Computed values

Mo2MnNi2Al10 (Cm); PBE; mean atomic volume: 15 Å³/atom
TiPtS2Te2 (P2/m); r²SCAN+D3(BJ); mean atomic volume: 24 Å³/atom
PbHgSe2 (Amm2), pressure: 4 GPa; r²SCAN+rVV10; mean atomic volume: 24 Å³/atom
MgK2SiSe4 (I-42m); LDA; mean atomic volume: 30 Å³/atom
Zn3PbTe4 (P-43m); WC; mean atomic volume: 32 Å³/atom
Sn3S4Te2 (P3m1), -1% equibiaxial strain in (0001); r²SCAN+D3(BJ); mean atomic volume: 26 Å³/atom
Sr3RuFe2O9 (P4/mmm); SevenNet-0 (machine-learned potential); mean atomic volume: 12 Å³/atom
CuAl6 (I4/mmm), -1.5% equibiaxial strain in (001); EAM (force field); mean atomic volume: 15 Å³/atom